DFT results

compound & case & theory & remark & E$_{b}$ (>0 bound) vs. interstitial H at 4.9 Å in GaN, E$_{F}$ = E$_{VBM}$(GaN) [eV] & binding energy (bound if positive) versus interstitial H at a depth of 4.9 Å in GaN, Fermi energy at mid-gap of GaN [eV] & energy to release H into an interstitial site 4.9 Å into GaN, Fermi level at the GaN conduction-band minimum [eV] \\
\hline
Mg on Ga's site with added H near the interface of Si3N4 on the polar faces of GaN & in the GaN, 3.2 Å away from interface 1 with Si$_{3}$N$_{4}$, gallium face (0001) & r2SCAN meta-GGA & one site in one model; its depth differs with its charge; not checked against measurements & 1.59 & 1.59 & 1.59 \\